Simulation summary

Within DFT-HSE06, Sn3TiSc2Na2O12 (R3, rhombohedral) (remark: doubtful: it includes the strain energy of another functional's geometry) is found to have an energy of mixing from NaScTi2O6 and NaScSn2O6 in the R3 structure of 2.927 meV/atom.